First-principles data

1. amorphous InGaZnO4 generated with a cooling rate of 270 K/ps, Ga atom (bonded to 4 O; 3.62 Å from the defect) at an O vacancy (charge +2; the missing O was bonded to 1 In and 2 Ga; nearest metals Ga at 1.6 Å, Ga at 2.1 Å, In at 2.3 Å, In at 3.3 Å and Zn at 3.6 Å): r2SCAN (remark: not checked against measurements; a learned potential made the glass; includes a lasting rearrangement of the glass; without the cell's charged background, about 0.2 eV higher per unit of positive charge; with the core hole its sign may differ) initial-state Ga 1s binding energy relative to the average for gallium in the defect-free film 0.64 eV, Ga 1s binding energy shift in the initial-state approximation, relative to the same atom without the defect 0.27 eV
2. am-Ga2O3, Ga atom (bonded to 5 O; to 4 O without the defect; 3.18 Å from the defect) at an O vacancy holding one H (charge -1; as H on metal; the missing O was bonded to 4 Ga; nearest metals Ga at 1.9 Å, Ga at 2.1 Å, Ga at 2.2 Å, Ga at 2.3 Å and Ga at 3.2 Å): r2SCAN (remark: not checked against measurements; a learned potential made the glass; metals trap two of the electrons, and in HSE06 such forms are almost never as stable as charge +1; without the cell's charged background, about 0.2 eV higher per unit of positive charge; with the core hole its sign may differ) initial-state Ga 1s binding energy relative to the average for gallium in the defect-free film -0.14 eV, Ga 1s binding energy shift in the initial-state approximation, relative to the same atom without the defect -0.21 eV